First-principles data

Ti4Au [Fmmm] was studied in PET-OMat-S (machine-learned potential), where its lowest optical phonon frequency at Γ (imaginary shown as negative) equals 85.14 cm-1.

Within r2SCAN, lanthanum cobalt arsenide (LaCoAs) [No. 109] (remark: doubtful: a missing or small moment may come from starting with too little spin, or none) is found to have a mean density of states in a window of roughly ±0.2 eV centred on E_F of 0.995 states/eV per atom, a Hill shear modulus of 40.00 GPa, a Young's modulus E in the Hill approximation of 106.7 GPa, an elastic modulus C11 of 152.9 GPa, an elastic modulus C12 of 76.87 GPa and an elastic modulus C13 of 84.25 GPa.

Within HSE06, SrAgIn [P-62m] is found to have a V/N of 27.8 Å³/atom.

Within PBEsol, Au4Cu3Hg intermetallic [No. 139] is found to have a V/N of 15.3 Å³/atom.

manganese chromium aluminum sulfide (Mn2Cr3AlS8) [No. 166] was studied in HSE06, where its highest spin moment of any atom equals 4.427 Bohr magnetons.

Within r2SCAN, S1 Te2 Zn3 [No. 156] is found to have a V/N of 25.5 Å³/atom.

α-zinc pyrovanadate was studied in PBEsol (remark: doubtful), where its directional harmonic mean hole mass ⟨1/m_h*⟩⁻¹ equals 2.093 mₑ.

Within WC, Co3Pt2 intermetallic [No. 164] (biaxial ε_∥ = +1.5%, (0001) plane) is found to have a mean density of states in a window of roughly ±0.2 eV centred on E_F of 1.042 states/eV per atom, a spin polarisation near the Fermi level of -38.65 % and a highest spin moment of any atom of 1.878 Bohr magnetons.

hafnium nickel silicide (HfNi2Si2) [No. 139] (-1% [110] uniaxial strain) was studied in PET-OMAD-S (machine-learned potential), where its V/N equals 13.2 Å³/atom.

indium gallium phosphide (InGa5P6) [No. 25] (sheared by +2.25% between the [100] and [010] axes) was studied in r2SCAN (remark: doubtful: the k-points may have missed a band edge, or a crossing of bands), where its calculated band gap equals 1.72 eV.

Within PET-OMAD-S+D3(BJ) (machine-learned potential), Ag2GeSTe2 [Cmc21] (remark: without LO-TO splitting) is found to have a highest phonon wavenumber at q = 0 (without LO–TO splitting) of 340 cm-1.

Within LDA, ordered In0.5Al0.5Te [No. 122] is found to have a CBM effective mass of 0.31 mₑ.